DFT results

With DFT (PBE), we obtain for monoclinic In₄Au [C2/m] (+2% biaxial strain in the (100) plane, other dimensions held) a D(E) averaged from about 0.2 eV below to about 0.2 eV above EF of 0.412 states/eV per atom.
Calculations on NiW [R-3m] with DFT (PBEsol) yield a D(E) averaged from about 0.2 eV below to about 0.2 eV above EF of 1.084 states/eV per atom and a ⟨vF⟩ of 4.297 10⁵ m/s.
With vdW-DF2, we obtain for HfZrTi2Si4 [Pm] a D(E) averaged from about 0.2 eV below to about 0.2 eV above EF of 0.285 states/eV per atom.
Measurements on unstrained PtFe (chemically ordered) find an ordered moment of 2.8 μB (for Fe, neutron diffraction). Calculations on PtFe [P4/mmm] (on the lattice of MnFe) with DFT (PBEsol) yield a D(E) averaged from about 0.2 eV below to about 0.2 eV above EF of 1.193 states/eV per atom, a ⟨vF⟩ of 5.108 10⁵ m/s and a maximum local spin moment of 0.000 μB.
With r2SCAN+rVV10, we obtain for monoclinic PtVS₂Se₂ [C2/m] (+1% uniaxial strain along [001]) a D(E) averaged from about 0.2 eV below to about 0.2 eV above EF of 0.369 states/eV per atom, a spin polarization ratio near the Fermi energy of 57.08 % and a maximum local spin moment of 1.451 μB.
Calculations on Sb2RuAlO6 [C2/m] with DFT (PBEsol) yield a D(E) averaged from about 0.2 eV below to about 0.2 eV above EF of 0.344 states/eV per atom, a spin polarization ratio near the Fermi energy of -21.03 % and a maximum local spin moment of 0.456 μB.
With DFT (PBEsol), we obtain for hexagonal ScBe₅ [P6/mmm] (-1.5% biaxial strain in the (0001) plane, other dimensions held) a D(E) averaged from about 0.2 eV below to about 0.2 eV above EF of 0.284 states/eV per atom.
With DFT (PBE), we obtain for orthorhombic GaIn [Aem2] (-1.2% uniaxial strain along [001]) a D(E) averaged from about 0.2 eV below to about 0.2 eV above EF of 0.260 states/eV per atom, a ΔE vs. the undeformed cell of 0.336 meV per atom and an axial stress under uniaxial loading (tensile positive) of -0.378 GPa.